hexagonal LuNiSi (P6₃/mmc, #194) by DFT-r2SCAN -> magnetic moment 0.00 μ_B/atom
orthorhombic Ni₅Si (Cmmm, #65) by DFT-r2SCAN -> mean atomic volume 10.4 A^3/atom
hexagonal RbScTe₂ (P6₃/mmc, #194) by r2SCAN+rVV10 -> magnetic moment 0.00 μ_B/atom
monoclinic SbO₂F (C2/c, #15) by DFT-HSE06 -> E_f -1.53 eV/atom